* intermetallic YZn3 (Cmcm): r²SCAN states at the Fermi level 0.47 per eV per atom
* Ni2Ge (P63/mmc): r²SCAN states at the Fermi level 0.60 per eV per atom